DFT results

At the r2SCAN level, neutral Ni_Sb in NiSbO₂ (C222₁, No. 20) (32 atoms per supercell) shows a mean outward displacement of first-shell atoms from the defect site of 0.005 Å and a max. displacement of host atoms of 0.149 Å. According to rVV10, Pt2SSe2Te (Cm) has a density of states within about 0.4 eV of the Fermi energy of 0.289 states/eV per atom. At the PBEsol level, NiAgSe₃(010) (C2/m, No. 12) (thickness t = 17.3 Å) shows a specific surface energy of 0.86 J/m^2. At the AM05 level, Ge substituting for Al in Hf2Cr3Al (R-3m) (1 in 4) shows a density of states within about 0.4 eV of the Fermi energy of 1.101 states/eV per atom. At the LAK level, Zr₃Ir₂PdAl₃ (P6̄2m, No. 189) shows a computed E_gap of 0.00 eV. At the SevenNet-l3i5 (machine-learned potential) level, VPd(110) (P4/mmm, No. 123) (thickness t = 5.6 Å) shows a specific surface energy of 2.02 J/m^2. At the r2SCAN level, Ga_Au (next to 4 Ag and 8 Au) in Au₅Ag₄ (I4/mmm, No. 139) (substituted fraction x = 1/15) (remark: doubtful) shows a substitutional energy of 0.05 eV. At the r2SCAN level, Zr substituting for Y in YCo2Ga2 (Cmme) (1 in 6) shows a density of states within about 0.4 eV of the Fermi energy of 0.668 states/eV per atom.